| formula | system | theory | remark | result |
|---|---|---|---|---|
| the aqueous cleavage of the Si-N bond of Si(CH3)3-NHSiH3 (a cluster model of SiCN) by two HF | 3 further explicit waters, etchant at 1 mol/L, its parts already together, associative path | ωB97M-V/C-PCM//B3LYP-D4 | this method missed its lab check; the change with temperature is unreliable; ωB97M-V's Si-N barriers are far below those from measured etch rates | log₁₀(k_TST/s⁻¹) per bond (80 °C, [preassociated etchant] = 1 M) 5.7 |
| SiH3N(CH3)2 on Ni/Si-terminated NiSi(111) with 1.3 iPr-amd nm⁻² preadsorbed | 1.54 nm² cell, iPr-amd: N,N'-diisopropylacetamidinate | optB88-vdW//rev-vdW-DF2 | the same calculation in rev-vdW-DF2 missed its lab check on clean surfaces; an adsorbed state may be short-lived | adsorption energy ΔE_ads (exothermic negative) -0.70 eV |